First-principles data

dissociative (e,2e) reaction of gas-phase SiCl₃I leading to neutral SiCl₂I and the Cl⁺ ion by CCSD(T)//ωB97X-D3(BJ) (remark: not checked against measurements) -> thermodynamic threshold (T = 0 K) 17.44 eV
low-density a-InGaZnO₄ model with ρ = 5.24 g·cm⁻³, O atom (bonded to 2 Ga and 1 Zn; 3.00 Å from the defect) at interstitial H (charge -1; as H on metal; nearest metals Ga at 1.6 Å, Ga at 2.5 Å, In at 2.7 Å, Ga at 3.2 Å and Ga at 3.8 Å) by r2SCAN (remark: such values missed their lab check; a learned potential made the glass; usually not the lowest form at this charge) -> oxygen-17 quadrupolar coupling C_Q 5.35 MHz, η (EFG) 0.50